Simulation summary

[r2SCAN on HSE06 geometries] Si-I, substitutional Sn dopant next to the Si self-interstitial (Sn_Si–Siᵢ), charge +1, spin 1/2, about Cs symmetry, nucleus: Si with 4 Si at 2.35 to 2.38 Å, 3.06 Å from the atom with the most spin, mean of 2 alike (remark: this charge is never the stable one): N↑ − N↓ in the atom's Voronoi cell = 0.019 electrons